Simulation summary

Formula, Symmetry, Case, Functional, Result
MgIn2N2, R-3m, -, DFT-r2SCAN, lattice thermal conductivity in its best direction at 300 K by the Boltzmann equation in r2SCAN 9.90 W/(m K)
ilmenite-type lithium niobate, R-3, -, DFT-r2SCAN, lattice thermal conductivity in its best direction at 300 K by the Boltzmann equation in r2SCAN 3.21 W/(m K)
AgGa2AsSe2, I-4m2, "temperature: 300, grain: 1", r2SCAN+rVV10, lattice thermal conductivity in its best direction at 300 K by the Boltzmann equation in r2SCAN 2.20 W/(m K); mean lattice thermal conductivity with one isotope of each element at 300 K by the Boltzmann equation in r2SCAN 1.73 W/(m K); share of the heat-carrying phonons' scattering that is by four-phonon collisions at 300 K by the Boltzmann equation in r2SCAN 27.0 %; free path beyond which half of the heat is carried at 300 K by the Boltzmann equation in r2SCAN 9.6 nm; lattice thermal conductivity along a at 300 K by the Boltzmann equation in r2SCAN 2.20 W/(m K); lattice thermal conductivity along b at 300 K by the Boltzmann equation in r2SCAN 2.20 W/(m K)
CuAl2AsSe2, I-4m2, "temperature: 300, grain: 1", DFT-r2SCAN, lattice thermal conductivity in its best direction at 300 K by the Boltzmann equation in r2SCAN 10.00 W/(m K); mean lattice thermal conductivity with one isotope of each element at 300 K by the Boltzmann equation in r2SCAN 8.31 W/(m K); share of the heat-carrying phonons' scattering that is by four-phonon collisions at 300 K by the Boltzmann equation in r2SCAN 16.6 %; free path beyond which half of the heat is carried at 300 K by the Boltzmann equation in r2SCAN 88.6 nm; lattice thermal conductivity along a at 300 K by the Boltzmann equation in r2SCAN 10.00 W/(m K); lattice thermal conductivity along b at 300 K by the Boltzmann equation in r2SCAN 10.00 W/(m K)